First-principles data

At the DFT-r2SCAN level, the magnesium indium sulfide Mg3In2S6 [C2/m] shows an electronic permittivity by r2SCAN of 6.06.

According to DFT-r2SCAN, the barium indium fluoride BaIn2F8 [C2/m] has an electronic permittivity by r2SCAN of 2.60.

According to DFT-r2SCAN, Al1 C1 O1 Sc1 [P63mc] has an electronic permittivity by r2SCAN of 7.02.

At the DFT-r2SCAN level, Ag2 Mg1 Si1 Te4 [I-42m] shows an electronic permittivity by r2SCAN of 8.00.

At the DFT-r2SCAN level, β-tantalum oxynitride shows an electronic permittivity by r2SCAN of 7.90.

According to DFT-r2SCAN, Hg5O4Cl2 [Ibam] has an electronic permittivity by r2SCAN of 5.33.

According to DFT-r2SCAN, Ga3 Li2 O8 Sb1 [P4332] has an electronic permittivity by r2SCAN of 3.39.

According to DFT-r2SCAN, Be2Sn2AsP3 [C2] has an electronic permittivity by r2SCAN of 10.18.

At the DFT-r2SCAN level, the mercury aluminum selenide Hg3Al2Se6 [R3] shows an electronic permittivity by r2SCAN of 7.19.

At the DFT-r2SCAN level, SrIn2S4 (strontium indium sulfide) [Imma] shows an electronic permittivity by r2SCAN of 6.51.

According to DFT-r2SCAN, pucherite (BVO) has an electronic permittivity by r2SCAN of 5.66.

According to DFT-r2SCAN, the zinc hafnium oxide Zn2HfO4 [C2/m] has an electronic permittivity by r2SCAN of 3.90.

At the DFT-r2SCAN level, the strontium scandium fluoride SrScF5 [C2/c] shows an electronic permittivity by r2SCAN of 2.53.

At the DFT-r2SCAN level, Mg1 Sb2 Se4 [C2/m] shows an electronic permittivity by r2SCAN of 9.95.

At the DFT-r2SCAN level, Zn2Al2S5 [P21] shows an electronic permittivity by r2SCAN of 4.84.

At the DFT-r2SCAN level, the indium gallium aluminum oxide InGaAl2O6 [Pna21] shows an electronic permittivity by r2SCAN of 3.53.

At the DFT-r2SCAN level, ZnCN2 (zinc cyanamide) [I-42d] shows an electronic permittivity by r2SCAN of 3.51.

At the DFT-r2SCAN level, the magnesium cadmium zinc sulfide MgCd2ZnS4 [I-42m] shows an electronic permittivity by r2SCAN of 4.97.

According to DFT-r2SCAN, LaP3O9 (lanthanum metaphosphate) [C2221] has an electronic permittivity by r2SCAN of 2.67.

According to DFT-r2SCAN, Cd1 Cu2 S3 Si1 Te1 [Cm] has an electronic permittivity by r2SCAN of 7.74.

According to DFT-r2SCAN, kesterite Ag2ZnGeS4 has an electronic permittivity by r2SCAN of 6.39.

According to DFT-r2SCAN, Zn2TiO4 (zinc orthotitanate) [P4322] has an electronic permittivity by r2SCAN of 4.81.

At the DFT-r2SCAN level, Cd2 P4 Si1 Sn1 [I-4] shows an electronic permittivity by r2SCAN of 10.09.

According to DFT-r2SCAN, ZrGe2O6 [Pbcn] has an electronic permittivity by r2SCAN of 4.45.